First-principles data

| Crystal | System | Functional | Remark | Total cross section for ionization by electron impact at 50 eV [Å²] | Total cross section for ionization by electron impact at 70 eV [Å²] | Total cross section for ionization by electron impact at 100 eV [Å²] | Total cross section for ionization by electron impact at 200 eV [Å²] | Total cross section for ionization by electron impact at 500 eV [Å²] | Total cross section for ionization by electron impact at 1000 eV [Å²] |
|---|---|---|---|---|---|---|---|---|---|
| gaseous ZrH3 | name: zirconium trihydride | binary-encounter-Bethe (BEB) theory on Hartree-Fock orbitals with an ωB97M-V threshold | not checked against measurements; Hartree-Fock's electronic state may differ from DFT's | 6.77 | 6.72 | 6.25 | 4.68 | 2.65 | 1.58 |
| gaseous Si(OH)(OEt)2 | name: diethoxo(hydroxo)silicon | binary-encounter-Bethe (BEB) theory on Hartree-Fock orbitals with an ωB97M-V threshold | not checked against measurements | 16.0 | 17.5 | 17.5 | 14.3 | 8.63 | 5.28 |
| gaseous Ru(EtCp)(dmpd) | name: (2,4-dimethylpentadienyl)(ethylcyclopentadienyl)ruthenium (DER) | binary-encounter-Bethe (BEB) theory on Hartree-Fock orbitals with an ωB97M-V threshold | not checked against measurements; Hartree-Fock's electronic state may differ from DFT's | 36.3 | 38.5 | 37.5 | 29.8 | 17.5 | 10.6 |
| gaseous Al(SiH3)Cl | name: chloro(silyl)aluminium | binary-encounter-Bethe (BEB) theory on Hartree-Fock orbitals with an ωB97M-V threshold | not checked against measurements | 11.1 | 11.0 | 10.1 | 7.43 | 4.09 | 2.41 |
| gaseous SnI | name: tin monoiodide | binary-encounter-Bethe (BEB) theory on Hartree-Fock orbitals with an ωB97M-V threshold | not checked against measurements | 10.6 | 10.0 | 8.91 | 6.22 | 3.31 | 1.93 |
| gaseous FeCpH(CO) | name: carbonyl(cyclopentadienyl)hydridoiron | binary-encounter-Bethe (BEB) theory on Hartree-Fock orbitals with an ωB97M-V threshold | not checked against measurements; Hartree-Fock's electronic state may differ from DFT's | 14.6 | 15.9 | 15.9 | 13.3 | 8.18 | 5.08 |
| gaseous IrCp(CO)(NCMe) | name: (acetonitrile)(carbonyl)(cyclopentadienyl)iridium | binary-encounter-Bethe (BEB) theory on Hartree-Fock orbitals with an ωB97M-V threshold | not checked against measurements; Hartree-Fock's electronic state may differ from DFT's | 25.0 | 26.5 | 25.9 | 20.8 | 12.4 | 7.55 |
| gaseous Hf(NEtMe)4 | name: tetrakis(ethylmethylamido)hafnium (TEMAH) | binary-encounter-Bethe (BEB) theory on Hartree-Fock orbitals with an ωB97M-V threshold | not checked against measurements; Hartree-Fock's electronic state may differ from DFT's | 43.0 | 45.8 | 44.8 | 35.7 | 21.0 | 12.7 |
| gaseous Ru(chd)(CO)2 | name: dicarbonyl(1,3-cyclohexadiene)ruthenium | binary-encounter-Bethe (BEB) theory on Hartree-Fock orbitals with an ωB97M-V threshold | not checked against measurements; Hartree-Fock's electronic state may differ from DFT's | 22.1 | 23.8 | 23.6 | 19.3 | 11.6 | 7.13 |
| gaseous GaMeEt | name: ethyl(methyl)gallium | binary-encounter-Bethe (BEB) theory on Hartree-Fock orbitals with an ωB97M-V threshold | not checked against measurements | 11.6 | 12.1 | 11.7 | 9.25 | 5.54 | 3.43 |
| gaseous InMe2(OH2) | name: aquadimethylindium | binary-encounter-Bethe (BEB) theory on Hartree-Fock orbitals with an ωB97M-V threshold | not checked against measurements | 12.3 | 13.0 | 12.6 | 10.2 | 6.13 | 3.77 |
| gaseous Hf(NMe2)3(NEtMe) | name: tris(dimethylamido)(ethylmethylamido)hafnium | binary-encounter-Bethe (BEB) theory on Hartree-Fock orbitals with an ωB97M-V threshold | not checked against measurements; Hartree-Fock's electronic state may differ from DFT's | 35.9 | 38.2 | 37.4 | 29.8 | 17.5 | 10.6 |
| gaseous B(NMe3) | name: (trimethylamine)boron | binary-encounter-Bethe (BEB) theory on Hartree-Fock orbitals with an ωB97M-V threshold | not checked against measurements | 12.9 | 13.4 | 12.8 | 9.94 | 5.75 | 3.47 |
| gaseous Si(NMe2)(OMe)2 | name: (dimethylamido)dimethoxosilicon | binary-encounter-Bethe (BEB) theory on Hartree-Fock orbitals with an ωB97M-V threshold | not checked against measurements | 17.2 | 18.6 | 18.4 | 15.0 | 8.92 | 5.44 |
| gaseous In(C5Me5)Me2 | name: dimethyl(pentamethylcyclopentadienyl)indium | binary-encounter-Bethe (BEB) theory on Hartree-Fock orbitals with an ωB97M-V threshold | not checked against measurements | 33.0 | 34.8 | 33.7 | 26.7 | 15.7 | 9.56 |
| gaseous Si(OMe)2(OiPr) | name: isopropoxodimethoxosilicon | binary-encounter-Bethe (BEB) theory on Hartree-Fock orbitals with an ωB97M-V threshold | not checked against measurements | 18.3 | 20.0 | 19.9 | 16.3 | 9.78 | 5.98 |
| gaseous V(SH) | name: (sulfanyl)vanadium | binary-encounter-Bethe (BEB) theory on Hartree-Fock orbitals with an ωB97M-V threshold | not checked against measurements; Hartree-Fock's electronic state may differ from DFT's | 8.41 | 8.35 | 7.81 | 5.97 | 3.46 | 2.10 |
| gaseous GeH2(vinyl) | name: dihydrido(vinyl)germanium | binary-encounter-Bethe (BEB) theory on Hartree-Fock orbitals with an ωB97M-V threshold | not checked against measurements | 9.03 | 9.21 | 8.67 | 6.56 | 3.71 | 2.21 |
| gaseous Cr(acac)3 | name: tris(acetylacetonato)chromium | binary-encounter-Bethe (BEB) theory on Hartree-Fock orbitals with an ωB97M-V threshold | not checked against measurements; its ionization threshold is unsure; Hartree-Fock's electronic state may differ from DFT's | 40.7 | 44.4 | 44.4 | 36.7 | 22.3 | 13.7 |
| gaseous Ga(NEt2)3 | name: tris(diethylamido)gallium | binary-encounter-Bethe (BEB) theory on Hartree-Fock orbitals with an ωB97M-V threshold | not checked against measurements | 38.2 | 40.9 | 40.1 | 32.2 | 19.2 | 11.7 |
| gaseous MoO(OH) | name: hydroxooxomolybdenum | binary-encounter-Bethe (BEB) theory on Hartree-Fock orbitals with an ωB97M-V threshold | not checked against measurements; Hartree-Fock's electronic state may differ from DFT's | 6.87 | 7.49 | 7.54 | 6.37 | 3.94 | 2.44 |
| gaseous Hf(NMe2)2(OMe) | name: bis(dimethylamido)(methoxo)hafnium | binary-encounter-Bethe (BEB) theory on Hartree-Fock orbitals with an ωB97M-V threshold | not checked against measurements; Hartree-Fock's electronic state may differ from DFT's | 23.1 | 24.5 | 24.0 | 19.2 | 11.3 | 6.87 |
| gaseous Ru(N2) | name: (dinitrogen)ruthenium | binary-encounter-Bethe (BEB) theory on Hartree-Fock orbitals with an ωB97M-V threshold | not checked against measurements; Hartree-Fock's electronic state may differ from DFT's | 9.82 | 10.3 | 10.0 | 8.17 | 4.93 | 3.02 |
| gaseous Si(OMe)3 | name: trimethoxosilicon | binary-encounter-Bethe (BEB) theory on Hartree-Fock orbitals with an ωB97M-V threshold | not checked against measurements | 13.7 | 15.0 | 15.1 | 12.4 | 7.50 | 4.60 |